Computed values

Sc2NbVO7 [Cm] was studied in LAK (remark: doubtful: it includes the strain energy of another functional's geometry), where its ΔE_mix vs. C2/m Sc2V2O7 and C2/m Sc2Nb2O7 equals -65.33 meV atom⁻¹.